DFT results

With TASK, we obtain for O vacancy in the vicinity of the a-InGaZn4O7/a-Al2O3 interface (0.4 Å from interface 2 in a-Al2O3, coordinated by 2 Al and 1 In) (remark: one site in one model; shallow levels aren't counted; a nearby site is lower; a lower state of another sort isn't counted; includes a wider rearrangement of the stack; a lower structure may be missing) a stable charge state at the a-InGaZn4O7 VBM of 2 e and a stable charge state with the Fermi level at the conduction band minimum of a-InGaZn4O7 of 0.00 e.